First-principles data

crystal; symmetry; method; ΔE_mix vs. R3m Cd2Hg3Se2Te3 and R3m Cd2Hg3Se2S3 [meV/atom]
Cd2Hg3Se2TeS2; Pm; mBEEF; 21.43